Calculated properties

r²SCAN gives epsilon-dititanium nitride a mean linear thermal expansion (100 K) of 1.7 ppm/K, a mean linear thermal expansion (200 K) of 4.3 ppm/K, a mean linear thermal expansion (300 K) of 5.7 ppm/K, a mean linear thermal expansion (400 K) of 6.5 ppm/K, a mean linear thermal expansion (500 K) of 6.9 ppm/K and a mean linear thermal expansion (700 K) of 7.4 ppm/K.

r²SCAN gives chalcopyrite ZnGeAs2 (space group I-42d) a mean linear thermal expansion (1000 K) of 7.9 ppm/K and a mean linear thermal expansion (1300 K) of 7.9 ppm/K.

r²SCAN predicts that ordered TiGe$_{1.5}$Si$_{0.5}$ (space group C222$_1$) has a mean linear thermal expansion (1000 K) of 12.8 ppm/K.

r²SCAN gives ZrMoP (space group P-62m) a mean linear thermal expansion (100 K) of 3.5 ppm/K, a mean linear thermal expansion (200 K) of 6.0 ppm/K, a mean linear thermal expansion (300 K) of 6.8 ppm/K, a mean linear thermal expansion (400 K) of 7.2 ppm/K, a mean linear thermal expansion (500 K) of 7.4 ppm/K and a mean linear thermal expansion (700 K) of 7.5 ppm/K.

r²SCAN gives Nb$_3$Al$_2$C (space group P4$_1$32) a mean linear thermal expansion (100 K) of 2.9 ppm/K, a mean linear thermal expansion (200 K) of 5.3 ppm/K, a mean linear thermal expansion (300 K) of 6.3 ppm/K, a mean linear thermal expansion (400 K) of 6.8 ppm/K, a mean linear thermal expansion (500 K) of 7.1 ppm/K and a mean linear thermal expansion (700 K) of 7.3 ppm/K.

r²SCAN predicts that wolframite indium niobate has a mean linear thermal expansion (1000 K) of 6.0 ppm/K and a mean linear thermal expansion (1300 K) of 6.1 ppm/K.

r²SCAN gives Hf$_5$Ge$_3$ (space group P6$_3$/mcm) a mean linear thermal expansion (1000 K) of 8.3 ppm/K and a mean linear thermal expansion (1300 K) of 8.3 ppm/K.

r2SCAN+rVV10 gives ScSb$_3$Te$_6$ (space group R-3m) a mean linear thermal expansion (100 K) of 12.1 ppm/K, a mean linear thermal expansion (200 K) of 13.6 ppm/K, a mean linear thermal expansion (300 K) of 14.0 ppm/K, a mean linear thermal expansion (400 K) of 14.1 ppm/K, a mean linear thermal expansion (500 K) of 14.1 ppm/K and a mean linear thermal expansion (700 K) of 14.2 ppm/K.

r²SCAN gives inverse spinel zinc orthostannate (space group Imma) a mean linear thermal expansion (100 K) of 2.5 ppm/K, a mean linear thermal expansion (200 K) of 5.6 ppm/K, a mean linear thermal expansion (300 K) of 7.3 ppm/K, a mean linear thermal expansion (400 K) of 8.1 ppm/K, a mean linear thermal expansion (500 K) of 8.5 ppm/K and a mean linear thermal expansion (700 K) of 8.9 ppm/K.

r²SCAN gives high-pressure clinoenstatite (magnesium metasilicate) (space group C2/c) a mean linear thermal expansion (100 K) of 4.0 ppm/K, a mean linear thermal expansion (200 K) of 8.0 ppm/K, a mean linear thermal expansion (300 K) of 9.8 ppm/K, a mean linear thermal expansion (400 K) of 10.7 ppm/K, a mean linear thermal expansion (500 K) of 11.3 ppm/K and a mean linear thermal expansion (700 K) of 11.9 ppm/K. In the lab, MgSiO3 (clinoenstatite) shows a linear thermal expansion coefficient of 8.2 10⁻⁶/K (mean coefficient).

r2SCAN+rVV10 gives TeOF$_2$ (space group P2$_1$) a mean linear thermal expansion (100 K) of 18.8 ppm/K, a mean linear thermal expansion (200 K) of 22.0 ppm/K and a mean linear thermal expansion (300 K) of 23.0 ppm/K.

r²SCAN gives SnS2 (space group Fd-3m) a mean linear thermal expansion (1000 K) of 10.0 ppm/K and a mean linear thermal expansion (1300 K) of 10.1 ppm/K.

r2SCAN+rVV10 gives WMoSe4 (space group P-6m2) a mean linear thermal expansion (100 K) of 5.3 ppm/K, a mean linear thermal expansion (200 K) of 7.1 ppm/K, a mean linear thermal expansion (300 K) of 7.6 ppm/K, a mean linear thermal expansion (400 K) of 7.8 ppm/K, a mean linear thermal expansion (500 K) of 7.9 ppm/K and a mean linear thermal expansion (700 K) of 8.0 ppm/K.

r²SCAN predicts that ziesite (copper(II) pyrovanadate) has a mean linear thermal expansion (1300 K) of 3.9 ppm/K.

r²SCAN predicts that ordered Hf$_{0.5}$Zr$_{0.5}$O$_2$ (space group P2$_1$) has a mean linear thermal expansion (1300 K) of 8.6 ppm/K.

r²SCAN gives copper germanium sulfide (Cu$_2$GeS$_3$) (space group Imm2) a mean linear thermal expansion (1000 K) of 13.3 ppm/K.